Computed values

We ran optB88-vdW//rev-vdW-DF2 on the bond-breaking step that turns adsorbed HCN into adsorbed CH plus nitrogen adatom on Al/Rh-terminated RhAl(110) (remark: the same calculation in rev-vdW-DF2 missed its lab check) and found that its activation barrier relative to the adsorbed reactant is 1.71 eV and its transition-state energy relative to the gas-phase reactant is 0.51 eV.

When the surface reaction NH3(ads) + F(ads) → NH2(ads) + HF(ads) on Mo(111) is calculated with optB88-vdW//rev-vdW-DF2 (remark: not checked against measurements), the reaction energy for separately adsorbed reactants and products is 0.90 eV.

We ran DFT-LDA on wurtzite AlN alloyed with Gd at 16.7% of the cation sites ((0001) growth plane, -2% biaxial strain, one quasi-random Al40Gd8N48 simulation cell, free of domain walls) (remark: not checked against measurements) and found that its elastic tensor component C11 is 326 GPa, its elastic tensor component C12 is 160 GPa, its elastic tensor component C13 is 127 GPa, its elastic tensor component C33 is 328 GPa and its elastic tensor component C44 is 77 GPa.

When the removal of one surface atom as HfF4(g) on hydroxylated monoclinic HfO2(001), with 7.6 bridging OH per nm², after adsorbing 7.6 HF per nm² (1.05 nm² cell) is calculated with rev-vdW-DF2//r2SCAN+rVV10 (remark: not checked against measurements; a rebuilt layer, which a real surface needn't reach; an upper bound), the removal energy at the easiest site found, with any ligands taken from the surface is 4.84 eV.

We ran DFT (r2SCAN) on B diffusing interstitially in cubic platinum (Pt) (Fm-3m, No. 225) (at the highest-energy saddle point for 3D diffusion, B coordinated by 4 Pt) (remark: run without spin, though r2SCAN would give the crystal moments) and found that its closest B-Pt contact is 1.93 angstrom, its B offset from the nearest ideal Pt position is 1.61 angstrom and its B jump distance is 1.70 angstrom.

When the gas-phase reaction Ni(CO)3(CNMe) → Ni(CO)2(CNMe) + CO (CNMe: methyl isocyanide) is calculated with ωB97M-V//PBE0-D3(BJ) (remark: this method missed its lab check; unsure, as CCSD(T) disagrees), the BDE_298 is 94.5 kJ/mol, the G(products) − G(reactants) at 298 K and 1 bar is 47 kJ/mol, the G(products) − G(reactants) at 500 K and 1 bar is 14 kJ/mol and the G(products) − G(reactants) at 700 K and 1 bar is -19 kJ/mol.

We ran ωB97M-V/C-PCM//B3LYP-D4 on aqueous acid attack by H3O⁺ on cluster-modeled low-k organosilicate (Si(OSiH3)2(CH3)-OSiH3) with hydrolytic Si-O bond rupture (explicit solvation by 3 further H2O, 1 mol dm⁻³ etchant, by an associative mechanism) (remark: this method missed its lab check; probably too high, as the hydronium must stay beside the bond) and found that its ΔG of the reactant complex vs. separated reactants (25 °C) is 48.9 kJ/mol, its ΔG at 25 °C from the separated reactants to the first transition state (Si–O bond formation with hydrogen transfer) is 99.9 kJ/mol, its free energy of the adduct intermediate relative to the isolated reactants at 25 °C is 86.1 kJ/mol, its Gibbs free energy change ΔG on going from the separated reactants to the second TS (Si–O scission) at 25 °C is 90.1 kJ/mol and its product-complex free energy at 25 °C, referenced to the free reactants is 65.3 kJ/mol.

We ran r2SCAN + Landauer transport on the bcc Mo(110) / one sheet of 2H-MoS2 / bcc Mo(110) junction (layers listed bottom up, coincidence at 6:5:6 surface cells, strain ≤ 1.5%, successive twists 19° then 19° between close-packed directions, zigzag direction for the 2D sheet) (remark: this method missed its lab check on sharp joins of pure metals; an idealized interface) and found that its RA is 2.26 fΩ m², its mean electron reflection probability is 72.3 % and its G/A (Landauer) is 0.3198 ×10¹⁵ S/m².

When a short-circuited SrRuO3/BaTiO3/SrRuO3 (001) capacitor with a tetragonal P4mm film and RuO2-terminated electrodes (BaO-terminated film of 17 cation planes, cubic perovskite SrRuO3 electrodes coherently strained to the film, sharp interfaces, monodomain) is calculated with LDA on r2SCAN+rVV10 geometries (remark: the same calculation in r2SCAN+rVV10 missed its lab check; sensitive to spin; a band edge may be pinned at the Fermi level; includes any change in the interface's bonding), the change in electron barrier height on polarisation reversal (pointing away from the electrode minus towards it) is 0.68 eV.

We ran RPBE on rescaled r2SCAN geometries on an unsupported 1.07-nm-thick nanosheet with (111) faces, made of cubic nickel monoaluminide (NiAl) (Pm-3m, No. 221) (13 atomic layers thick, Al-terminated top and bottom, current in the [1-21] direction at 300 K) (remark: not checked against measurements) and found that its ballistic-limit G/W (chemical potential shift Δμ = -0.2 eV) is 10.8 G₀/nm, its ballistic-limit G/W (chemical potential shift Δμ = -0.1 eV) is 10.2 G₀/nm, its ballistic-limit G/W (chemical potential shift Δμ = +0.1 eV) is 10.3 G₀/nm and its ballistic-limit G/W (chemical potential shift Δμ = +0.2 eV) is 11.2 G₀/nm.

We ran RPBE on rescaled r2SCAN geometries on a free-standing 4.97 nm thick (111) film of NiSi2 (Fm-3m) (48 atomic layers, both faces Si-terminated and cut 0.78 Å above the next Ni layer, 300 K, current along [10-1]) (remark: not checked against measurements) and found that its ballistic Landauer conductance per width is 32.7 G₀/nm, its ballistic conductance normalised to cross-sectional area is 0.501 ×10¹⁵ S/m², its ballistic conductance per unit area normalised by its bulk value is 0.841 and its conductivity ratio σ/σ_bulk assuming equal, constant relaxation times is 0.661.

We ran DFT (r2SCAN) on a free-standing wire, 0.96 nm across and running along [2-1-10], of hexagonal osmium (Os) (P63/mmc, No. 194) (14 atoms per unit cell, T = 300 K, transport along the wire axis) (remark: not checked against measurements; magnetic here, unlike the bulk, perhaps spuriously; functionals differ widely on its moments; another spin state competes) and found that its ballistic conductance at -0.2 eV relative to the Fermi level is 13.8 G₀, its ballistic conductance at -0.1 eV relative to the Fermi level is 14.8 G₀, its ballistic conductance at +0.1 eV relative to the Fermi level is 15.1 G₀ and its ballistic conductance at +0.2 eV relative to the Fermi level is 14.8 G₀.